Simulation summary

cubic InP [F-43m], tensile axis [111], superimposed isotropic tension held at 2 GPa, remaining stresses relaxed, with the hydrostatically expanded crystal as the stress and strain reference
functional: r²SCAN
lowest phonon frequency at 12.5% tensile strain (small-supercell wavevectors, translational modes excluded, negative if imaginary): 2.01 THz